* tetragonal Ca-Pd-Al compound CaPd₄Al₈ (I4/mmm): DFT (r2SCAN) G 74.4 GPa, modulus of elasticity 186 GPa, Poisson coefficient 0.25, theoretical density 5.39 g cm⁻³, B 124 GPa, universal anisotropy index A^U 0.17
* tetragonal Fe-Zn compound Fe₂Zn₃ (I4/mmm): DFT (r2SCAN) G 45.6 GPa, modulus of elasticity 122 GPa, Poisson coefficient 0.34, theoretical density 7.96 g cm⁻³, B 124 GPa, universal anisotropy index A^U 6.1
* monoclinic Ba-Rh-Pt compound Ba₁₂RhPt₅ (C2/m): r2SCAN+rVV10 G 6.4 GPa, modulus of elasticity 17.0 GPa, Poisson coefficient 0.32, theoretical density 5.74 g cm⁻³, B 14.0 GPa, universal anisotropy index A^U 2.9
* orthorhombic Ba₂ZnSbTe₅ (Cmc2₁): r2SCAN+rVV10 G 14.0 GPa, modulus of elasticity 36.7 GPa, Poisson coefficient 0.31, theoretical density 5.79 g cm⁻³, B 30.2 GPa, universal anisotropy index A^U 0.55
* SmCuP2 (I4/mmm): DFT (r2SCAN) G 69.1 GPa, modulus of elasticity 171 GPa, Poisson coefficient 0.24, theoretical density 6.51 g cm⁻³, B 109 GPa, universal anisotropy index A^U 0.08
* hexagonal hafnium cobalt aluminum silicide Hf₃CoAl₃Si₂ (P6̄2m): DFT (r2SCAN) G 84.6 GPa, modulus of elasticity 212 GPa, Poisson coefficient 0.25, theoretical density 8.45 g cm⁻³, B 143 GPa, universal anisotropy index A^U 0.48
* Hf2FeNiIr2Al2 (P-4m2): DFT (r2SCAN) G 72.2 GPa, modulus of elasticity 193 GPa, Poisson coefficient 0.33, theoretical density 12.8 g cm⁻³, B 192 GPa, universal anisotropy index A^U 1.1
* Ba2Au2In (C2/c): DFT (r2SCAN) G 14.8 GPa, modulus of elasticity 39.5 GPa, Poisson coefficient 0.33, theoretical density 8.49 g cm⁻³, B 39.0 GPa, universal anisotropy index A^U 0.14
* trigonal chromium manganese aluminum carbide CrMnAlC (P3̄m1): DFT (r2SCAN) G 126 GPa, modulus of elasticity 302 GPa, Poisson coefficient 0.20, theoretical density 5.48 g cm⁻³, B 167 GPa, universal anisotropy index A^U 0.01
* TiNbFe4 (P-3m1): DFT (r2SCAN) G 90.9 GPa, modulus of elasticity 228 GPa, Poisson coefficient 0.25, theoretical density 7.45 g cm⁻³, B 154 GPa, universal anisotropy index A^U 0.12
* L12 YPd₃: DFT (r2SCAN) G 58.3 GPa, modulus of elasticity 153 GPa, Poisson coefficient 0.31, theoretical density 9.87 g cm⁻³, B 138 GPa, universal anisotropy index A^U 0.31
* orthorhombic Zr-Zn compound Zr₃Zn₁₁ (Immm): DFT (r2SCAN) G 53.5 GPa, modulus of elasticity 139 GPa, Poisson coefficient 0.30, theoretical density 7.46 g cm⁻³, B 113 GPa, universal anisotropy index A^U 2.8
* tetragonal Sr-Cd compound SrCd₁₁ (I4₁/amd): DFT (r2SCAN) G 26.1 GPa, modulus of elasticity 67.7 GPa, Poisson coefficient 0.29, theoretical density 7.94 g cm⁻³, B 54.9 GPa, universal anisotropy index A^U 0.13 [experimental value: density = 7.91 g/cm³ (BaCd11 type, X-ray density, X-ray powder diffraction)]
* orthorhombic Ti-Fe-Ni-Ir compound TiFeNiIr (Pmmm): DFT (r2SCAN) G 94.1 GPa, modulus of elasticity 246 GPa, Poisson coefficient 0.31, theoretical density 11.4 g cm⁻³, B 210 GPa, universal anisotropy index A^U 0.73
* C4H4Li2O6 (Cc): r2SCAN+rVV10 G 16.5 GPa, modulus of elasticity 42.6 GPa, Poisson coefficient 0.29, theoretical density 1.88 g cm⁻³, B 29.1 GPa, universal anisotropy index A^U 1.4
* rhombohedral Sr-La-Ir compound SrLa₃Ir₈ (R3m): DFT (r2SCAN) G 57.2 GPa, modulus of elasticity 155 GPa, Poisson coefficient 0.36, theoretical density 14.8 g cm⁻³, B 180 GPa, universal anisotropy index A^U 0.14